Simulation summary

Cl_C (site 1 of 2) in monoclinic Hf₄NbC₂N₃ (Cm) (substituted fraction x = 1/6) was studied in hybrid DFT (HSE06), where its substitutional energy equals 3.56 eV.
trigonal ScRu₃Sn₂ (P3̄m1) was studied in MACE-MPA-0 (machine-learned potential) (remark: without LO-TO splitting), where its highest Γ-point phonon frequency equals 242 cm⁻¹.
In_Tl in hexagonal Tl₃CO₃F (P6₃/m) (substituted fraction x = 1/12) was studied in hybrid DFT (HSE06), where its calculated largest gap near E_F equals 2.640 eV and its calculated energy gap between occupied and unoccupied states equals 2.640 eV.
V_Al⁰ (site 4 of 6) in rhombohedral In₂Al₆As₃Sb₅ (R3m) (48-atom host supercell, chemical potentials taken from the elemental phases) was studied in hybrid DFT (HSE06) (remark: doubtful: it includes the strain energy of another functional's geometry), where its formation energy equals 4.48 eV.